Calculated properties

Crystal  System  Functional  Remark  Reaction energy with the products still adsorbed and the surface annealed, referenced to the separated reactants [eV]
Cu2O(100) with 5.6 bridging OH per nm² (a model of copper's native oxide)  reaction RuCp2 → C10H9Ru* + H* (by C-H scission; RuCp2 = bis(cyclopentadienyl)ruthenium), 1.43 nm² cell  optB88-vdW//r2SCAN+rVV10  not checked against measurements  -0.80